Computed values

## Fe3As [P63/mmc]
r2SCAN results
remark: doubtful
cell volume per atom: 12.7 Å3/atom

## InNbO4 [P2/c], La substituting for Nb, 1 in 4
r2SCAN+D3(BJ)-ATM results
energy of substitution: 4.57 eV

## Si2CGe(100) surface [Fmm2, #42], 7.0 Å film
HSE06 results
ionization potential (IP): 5.37 eV

## Sc2AlNbO7 [Cm]
vdW-DF3-opt1 results
calculated band gap: 4.30 eV

## ZrNb2C2 [Immm], (100) surface, 8.1 Å film
r2SCAN results
surface formation energy: 3.27 J/m2

## Hf3PTe3 [P21/m, #11]
SevenNet-0 (machine-learned potential) results
cell volume per atom: 24.8 Å3/atom

## Hf2NbSnS8 [P2/m], sheet, 2 layers
HSE06+D3(BJ) results
average DOS within approximately ±0.2 eV of the Fermi level: 0.175 states/eV per atom

## Pd3Te2Se2 [Cm]
SG4 results
remark: doubtful: it includes the strain energy of another functional's geometry
energy of mixing ΔE_mix (reference states: Pd3Te4 and Pd3Se4, both in space group C2/m): 7.415 meV atom⁻¹

## NbNiSi [Pnma], (001) surface, 10.5 Å film
SG4 results
remark: doubtful: it includes the strain energy of another functional's geometry
surface formation energy: 3.12 J/m2

## ordered W0.5Mo0.5S0.5Se1.5, two-dimensional structure
HISS results
remark: doubtful
ionization potential (IP): 6.12 eV

## Mn8BeSn15 [Imm2, #44]
PBEsol+DMFT results
maximum long-time d-shell magnetic moment in the paramagnetic phase: 2.159 Bohr magnetons
instantaneous d-shell moment (maximum over sites): 2.738 Bohr magnetons

## MnIr3(11-20) surface [P-6m2, #187], 4.0 Å film
PBEsol results
average DOS within approximately ±0.2 eV of the Fermi level: 1.338 states/eV per atom
spin polarization ratio near the Fermi energy: 4.92 %
maximum local spin moment: 2.342 Bohr magnetons

## rutile SnO2 [P42/mnm, #136]
DD-RSH-CAM results
calculated largest energy gap near the Fermi level: 3.966 eV
calculated energy gap between occupied and unoccupied states: 3.966 eV
measured: band gap 3.6 eV (bulk)

## Hf6NO [P-31c, #163], phosphorus atom occupying a nitrogen lattice site (P_N), 1 in 4
PBEsol results
average DOS within approximately ±0.4 eV of the Fermi level: 0.571 states/eV per atom

## Hf4Ti3CN6 [R3m, #160]
r2SCAN+SOC results
average DOS within approximately ±0.4 eV of the Fermi level: 0.336 states/eV per atom

## La2WN4(010) surface [Fddd, #70], 8.0 Å film
r2SCAN+SOC results
remark: doubtful: it includes the strain energy of another functional's geometry
surface formation energy: 1.45 J/m2